Within DFT-PBE, the point defect Cd_In (site 3 of 6) in In2NAs in #156 (16.7% Cd) is found to have a density of states N(E) averaged over approximately EF ± 0.4 eV of 0.224 states/eV per atom.
Within DFT (LDA), CuAl2-type RhZr2 is found to have a density of states N(E) averaged over approximately EF ± 0.4 eV of 1.255 states/eV per atom.
Within DFT-r2SCAN, the neutral point defect V_As in ordered AlP0.5As0.5 in #160 (28-atom cell) is found to have a largest local magnetic moment (spin contribution) of 0.149 μ_B.
A free-standing 2D crystal of rhombohedral bismuth telluride (1 layer) was studied in HSE06@PBE, where its CBM depth below vacuum equals 4.20 eV. As measured, Bi2Te3 (R-3m) has an electron affinity of 5.2 eV.
Within DFT (LDA), the (10-10) face of Ta2N (ditantalum nitride) in #164 (5.4 Å film) is found to have a theoretical band gap of 0.00 eV. When bulk Ta2N (hexagonal, P63/mmc) is measured, the band gap is 0 eV (metallic, no gap).
The (0 1 0) face of Zn2MgSe3 in #44 (6.1 Å film) was studied in DFT-PBEsol, where its VBM depth below vacuum equals 6.08 eV.
A neutral O vacancy in Ba2NaOsO6 in Fm-3m (30-atom cell) was studied in WC, where its net spin magnetic moment per cell equals 4.777 μ_B and its largest local magnetic moment (spin contribution) equals 0.978 μ_B.
LaRu2Si2 in I4/mmm was studied in DFT-r2SCAN, where its density of states N(E) averaged over approximately EF ± 0.4 eV equals 0.432 states/eV per atom.
Within DFT-r2SCAN, BiSnSr2P2 in #99 is found to have a bulk modulus K of 45 GPa.
The (11-20) face of TlScSe2 in #166 (3.9 Å film) was studied in DFT-PBEsol, where its CBM depth below vacuum equals 3.60 eV.
The (1 0 0) face of ThGeO4 (thorium germanate) in #141 (10.9 Å film) was studied in DFT-r2SCAN, where its VBM depth below vacuum equals 7.29 eV.
Within Stillinger-Weber (force field), Cd6S3Te2Se in #157 is found to have a Hill-averaged shear modulus GH of 29.37 GPa, a Hill-averaged Young's modulus of 74.20 GPa, a max. Γ phonon freq. (computed cell) of 352.6 cm-1, a mixing energy relative to Cd2SSe and Cd2STe in the P3m1 structure of -0.218 meV per atom, an isotropic Poisson ratio (VRH) of 0.263 and a vL (polycrystal) of 4.099 km s⁻¹.
A free-standing 2D crystal of GeSb2Se4 in #160 (1 layer) was studied in DFT (LDA) (remark: doubtful), where its CBM depth below vacuum equals 5.07 eV.
The (0001) face of rhombohedral yttrium oxyfluoride in #166 (6.3 Å film) was studied in DFT-PBE, where its CBM depth below vacuum equals 1.10 eV.
The neutral point defect V_Ag in AlAgLi2N2 in #31 (24-atom cell, from the pure elements) was studied in MACE-MPA-0 (machine-learned potential), where its formation energy equals -0.79 eV.
Within SevenNet-0 (machine-learned potential), Sn4CuAu3 in #12 (remark: without LO-TO splitting) is found to have a highest Γ-point phonon frequency of 146 cm-1.
The (1 1 0) face of CoRuSi2 in #123 (6.1 Å film) was studied in DFT-PBEsol, where its surface energy per unit area equals 1.45 J m⁻².
Within DFT-PBE, a free-standing 2D crystal of ordered NiCl1.5Br0.5 in #12 (1 layer) is found to have a theoretical band gap of 1.10 eV.
Within DFT-PBE, ordered Hf0.5Zr0.5N in #187 (remark: doubtful) is found to have a mean Fermi speed of 4.643 10⁵ m/s.
Within DFT-PBE, the neutral point defect V_Ga in Ga2InScO6 in #164 (30-atom cell, from the pure elements) (remark: doubtful: it includes the strain energy of another functional's geometry) is found to have a formation energy of 9.06 eV.
Within DFT-r2SCAN, the (1 1 0) face of rutile hafnium oxide (10.1 Å film) is found to have a CBM depth below vacuum of 3.92 eV. As measured, HfO2 (phase not stated) has an electron affinity of 2.7 eV.
A neutral Li interstitial in cubic SrTiO3 in Pm-3m (40-atom cell) was studied in DFT-PBEsol, where its maximum change in position of a host atom equals 0.336 angstrom.
The (0 1 0) face of Sc2MgGeO6 in #14 (10.6 Å film) was studied in DFT-r2SCAN, where its theoretical minimum direct band gap equals 3.617 eV.
Within MACE-MPA-0 (machine-learned potential), Au2AgLi in #22 is found to have a mixing energy relative to LiAg3 and LiAu3 in the I4/mmm structure of -33.48 meV per atom.
Within DFT (LDA), the neutral point defect V_Cu (8-fold site) in Cu5Ca in #191 (36-atom cell, Ca-rich) (remark: doubtful: it includes the strain energy of another functional's geometry) is found to have a formation energy of 1.18 eV.
A free-standing 2D crystal of GaS (gallium(II) sulfide) was studied in DFT-PBE, where its CBM depth below vacuum equals 3.93 eV.
Within vdW-DF2, the (110) surface of PtPdAuIn in Pmm2 (9.5 Å film) is found to have a surface energy per unit area of 0.69 J m⁻².
GaInPSb in P3m1 was studied in PET-OMat-S+D3(BJ) (machine-learned potential), where its cell volume per atom equals 27.1 Å3/atom.
Within revTPSS, the neutral point defect P_i in Mo2WTaP4 in #8 (24-atom cell, from the pure elements) (remark: doubtful: it includes the strain energy of another functional's geometry) is found to have a formation energy of 4.06 eV.
The (0001) face of IrMn3 in #194 (4.0 Å film) was studied in DFT-PBE (remark: doubtful), where its nearest-neighbor distance averaged over all atoms equals 2.344 angstrom, its film thickness (nucleus to nucleus) equals 1.980 angstrom and its shortest interatomic contact equals 2.310 angstrom.
Within DFT-PBE, the neutral point defect V_Zn (site 1 of 3) in ordered Cd0.25Zn0.75S in #156 (32-atom cell, from the pure elements) (remark: doubtful) is found to have a formation energy of 3.94 eV.
The neutral point defect V_Ru (next to 1 Ge, 6 Ru and 6 Si) in ordered RuGe0.25Si0.75 in #146 (32-atom cell, from the pure elements) was studied in RPBE (remark: doubtful: it includes the strain energy of another functional's geometry), where its formation energy equals 1.30 eV.